According to r²SCAN+rVV10, the lanthanum gold sulfide La6AuS5 (C2/m) has a 400–700 nm absorption cross section per volume of a sphere in water in the small-particle limit of 33 μm²/μm³ and a 700–1350 nm absorption cross section per volume of a sphere in water in the small-particle limit of 7.5 μm²/μm³.
At the r2SCAN meta-GGA level, intermetallic TiCoNiPt (Pmmm) shows a 400–700 nm absorption cross section per volume of a sphere in water in the small-particle limit of 6.9 μm²/μm³ and a 700–1350 nm absorption cross section per volume of a sphere in water in the small-particle limit of 1.6 μm²/μm³.
According to r2SCAN meta-GGA, the barium tantalum oxide Ba3Ta2O7 (I4/mmm) has a 400–700 nm absorption cross section per volume of a sphere in water in the small-particle limit of 7.6 μm²/μm³ and a 700–1350 nm absorption cross section per volume of a sphere in water in the small-particle limit of 44 μm²/μm³.
According to r2SCAN meta-GGA, intermetallic MgIn9Ga2 (P4/mmm) has a 400–700 nm absorption cross section per volume of a sphere in water in the small-particle limit of 3.2 μm²/μm³ and a 700–1350 nm absorption cross section per volume of a sphere in water in the small-particle limit of 0.90 μm²/μm³.